Calculations on the reaction Ni(iPr-amd)2* → Ni(CH3CH(CH2)NC(CH3)NCH(CH3)CH3)(iPr-amd)* + H* on Al/Ni-terminated NiAl(110) precovered with 12.2 Al per nm² (1.64 nm² cell, iPr-amd: N,N'-diisopropylacetamidinate) with harmonic transition-state theory on rev-vdW-DF2 (remark: this method missed its lab check on clean surfaces' barriers; the surface itself rearranges; may be too fast, as any rise to the separated fragments isn't counted) yield a log10(k1/s⁻¹), forward step, T = 200 °C of 1.2, a log10(k1/s⁻¹), forward step, T = 300 °C of 3.2, a log10(k1/s⁻¹), forward step, T = 400 °C of 4.6 and a log10 of the fraction of gas-phase collisions with the surface that lead to reaction at 300 °C of 0.0.